First-principles data

## TiSi2 in P3212, Zr substituting for Ti, 1 in 9
PET-MAD-S 1.6 (machine-learned potential) results
energy of substitution: 0.3 eV